Pt2RhBa8 in No. 12 by r2SCAN+rVV10 => n(Ba 5p) per atom summed over filled states 6.0, E_F-referenced center of mass of the occupied Ba 5p partial DOS -14.23 eV, n(Rh 4d) per atom summed over filled states 9.1, E_F-referenced center of mass of the occupied Rh 4d partial DOS -2.00 eV, n(Pt 5d) per atom summed over filled states 9.5, E_F-referenced center of mass of the occupied Pt 5d partial DOS -2.80 eV
CuPt2Mg in No. 123 by r²SCAN => n(Pt 5d) per atom summed over filled states 9.3, E_F-referenced center of mass of the occupied Pt 5d partial DOS -2.97 eV, n(Cu 3d) per atom summed over filled states 9.8, E_F-referenced center of mass of the occupied Cu 3d partial DOS -2.29 eV